When Rh2In5 (C2/m) is calculated with DFT (r2SCAN), the bulk modulus is 95 GPa.
When NbHf₂C₂ (C2/m, No. 12) is calculated with DFT (r2SCAN), the bulk modulus is 198 GPa.